Calculated properties

According to r²SCAN, a (10-11)-oriented hcp Al surface (No. 194) (6.5 Å thick) has a computed Eg of 0.00 eV. Experimentally, bulk Al (Fm-3m) has a band gap of 0 eV (a metal, no gap). At the GGA-PBEsol level, C2 Si1 Ti1 (No. 186) shows a computed width of the largest electronic gap close to EF of 1.124 eV and a computed occupied-unoccupied gap of 1.124 eV. According to HSE, neutral antisite Zr on the Ba sublattice (Zr_Ba) in Ba2 O6 Y1 Zr1 (No. 12) (cell size N_atoms = 30) has a N(E) within ~0.4 eV of EF of 0.457 states/eV per atom. At the r2SCAN+SOC level, Ag-site In (In_Ag) in Ag2 Sc1 Sr1 (No. 123) (1 out of 16) (remark: doubtful: it includes the strain energy of another functional's geometry) shows an energy of substitution of -0.69 eV. At the GGA-PBEsol level, Cu1 Hf4 Rh1 (No. 123) shows a frequency of the lowest Γ-point optical mode (negative values denote imaginary frequencies) of 56.81 cm-1. At the HSE level, a (010)-oriented H1 O1 S1 Y1 surface (No. 11) (5.8 Å thick) shows a computed Eg of 3.64 eV. According to GGA-PBEsol, Hf-site Zr (Zr_Hf) in Al1 Fe2 Hf1 (No. 123) (x_Zr = 12.5%) has a N(E) within ~0.4 eV of EF of 1.062 states/eV per atom, a near-EF spin polarization of -40.08 %, a total magnetization of the cell of 5.894 μB and a highest spin moment of any atom of 0.441 μB. At the PET-MAD-S 1.6 (machine-learned potential) level, ordered Sb3Te1.5Se0.5 (No. 6) shows a shear modulus (VRH average) of 16.68 GPa, a VRH Young's modulus of 44.23 GPa, a max. Γ phonon freq. (computed cell) of 156.2 cm-1, a VRH Poisson's ratio of 0.325, a longitudinal wave velocity of the polycrystalline aggregate of 3.164 km s⁻¹ and a speed of sound (shear waves, polycrystal) of 1.610 km s⁻¹. According to HSEsol, a (100)-oriented Al1 Ga2 Sb3 surface (No. 36) (13.0 Å thick) has a valence band maximum below the vacuum level of 5.11 eV. According to GGA-PBEsol, Ag-site Fe (Fe_Ag) in chalcopyrite AgAlS2 (1 out of 8) has a total magnetization of the cell of 3 μB and a highest spin moment of any atom of 2.577 μB. According to HISS, the neutral Se vacancy (V_Se) (3-fold site) in a sheet of Al2 Mg2 S2 Se3 (cell size N_atoms = 36) (remark: doubtful) has a valence band maximum below the vacuum level of 5.62 eV. At the HSE level, In-site Sn (Sn_In) (site 1 of 3) in In3 Sr5 (No. 69) (1 out of 12) shows a N(E) within ~0.4 eV of EF of 0.751 states/eV per atom. At the HSE12s+SOC level, a (010)-oriented Al2 Ga1 P2 Sb1 surface (No. 8) (6.0 Å thick) shows a computed smallest direct gap of 0.924 eV. At the LDA level, a (001)-oriented cubic CrN surface (6.1 Å thick) (remark: not the ground state) shows a magnetic moment of 1.19 Bohr magnetons per atom. At the r2SCAN+SOC level, the (100) surface of MgLaSn (P4/nmm) (18.4 Å film) shows a N(E) within ~0.2 eV of EF of 0.794 states/eV per atom. At the GW (G0W0 from HSE06) level, O2 Pd1 Rb2 (No. 36) shows a computed width of the largest electronic gap close to EF of 3.824 eV and a computed occupied-unoccupied gap of 3.824 eV. At the r2SCAN+rVV10 level, Pb-site Sn (Sn_Pb) in O6 Pb1 Ru2 Ti1 (No. 146) (1 out of 4) (remark: doubtful: it includes the strain energy of another functional's geometry) shows an energy of substitution of -0.39 eV. At the GGA-PBEsol level, a neutral Ni self-interstitial (Ni_i) in Cl6 K1 Ni1 Rh1 (No. 149) (relative to the pure elements, supercell of 27 atoms) shows a formation energy E_f of 1.88 eV. According to N12, a (110)-oriented Ga1 Pd1 Y2 surface (No. 123) (12.4 Å thick) (remark: doubtful) has a N(E) within ~0.2 eV of EF of 0.703 states/eV per atom. According to GGA-PBEsol, Si substituting for C in RbC2O2 (P-1) (1 in 12) (remark: doubtful: it relaxed to a cell whose proportions differ from the given one's by over 8%) has a computed width of the largest electronic gap close to EF of 2.376 eV and a computed occupied-unoccupied gap of 2.376 eV. According to GGA-PBEsol, a (001)-oriented Cu5 Pt4 surface (No. 139) (7.6 Å thick) has a workfunction of 5.31 eV. According to HSE, the neutral Cu vacancy (V_Cu) (4-fold site) in Ca1 Cu1 O2 (No. 65) (relative to the pure elements, supercell of 32 atoms) (remark: doubtful: it includes the strain energy of another functional's geometry) has a formation energy E_f of -0.33 eV. According to LDA, V substituting for Cd (site 3 of 4) in Cd4Hg3Te7 (C2) (1 in 8) (remark: doubtful: the moment doesn't fit the electron count, so bands are partly filled on this k-mesh) has a total magnetization of the cell of 2.833 μB and a highest spin moment of any atom of 2.833 μB. At the optB88-vdW level, the (001) surface of Sr2CuP2O8 (C2/m) (18.8 Å film) (remark: not the ground state) shows a valence band maximum below the vacuum level of 5.32 eV. According to AM05, a neutral F interstitial in Ba4P2S (I41/amd) (28-atom cell) has a total magnetization of the cell of 0.992 μB. At the r²SCAN level, As1 Ir1 Zr1 (No. 157) shows a lattice parameter a of 6.601 Å and a cell parameter along the c axis of 3.986 Å. According to GGA-PBEsol, Hf1 In1 Se2 (No. 160) has a lattice parameter a of 3.619 Å, a cell parameter along the c axis of 25.36 Å, a theoretical density of 7.814 g/cm3, a mean NN distance of 2.808 Å and a minimum atomic pair distance r_min of 2.656 Å. At the OFR2 level, the neutral Al vacancy (V_Al) in Al1 Pd1 Pt1 (No. 62) (cell size N_atoms = 24) shows a N(E) within ~0.4 eV of EF of 0.384 states/eV per atom. At the PET-OMAD-S (machine-learned potential) level, As2 La1 Na3 (No. 12) shows a compression modulus of 39 GPa. At the LDA (VWN) level, Bi1 P1 Sb2 Y4 (No. 123) shows a computed Eg of 0.00 eV. At the AM05 level, a (10-10)-oriented Au1 In3 Ni2 Y3 surface (No. 189) (13.0 Å thick) (remark: doubtful: it includes the strain energy of another functional's geometry) shows a surface energy γ of 1.54 J m⁻². At the GGA-PBEsol level, a (110)-oriented Pd1 Pt1 Sc2 surface (No. 225) (13.8 Å thick) shows a N(E) within ~0.2 eV of EF of 0.684 states/eV per atom.